Calculated properties

When WAl5 (space group P6322) (+1.6% uniaxial strain along [0001], other dimensions held) is calculated with LDA, the DOS within ~0.4 eV of E$_F$ is 0.184 states/eV per atom, the energy relative to the unstrained structure is 3.481 meV per atom and the uniaxial stress (tension positive) is 4.567 GPa.

When NbRu2IrO8 (space group Cmm2) (+2% uniaxial strain along [001]) is calculated with r2SCAN+rVV10, the DOS within ~0.4 eV of E$_F$ is 0.444 states/eV per atom.

We ran PBEsol on intermetallic MnNi$_3$Al$_2$ (space group I4/mmm) (ordered I4/mmm structure with 56% unlike-atom pairs) and found that its DOS within ~0.4 eV of E$_F$ is 0.602 states/eV per atom, its spin polarisation near the Fermi level is -17.95 %, its maximum local spin moment is 3.325 μ_B and its relative energy vs. P4/mmm ordering is -18.66 meV per atom.

We ran LDA on Pb$_2$CGe (space group Cm) (-3% (100) biaxial strain) (remark: doubtful) and found that its DOS within ~0.4 eV of E$_F$ is 0.312 states/eV per atom.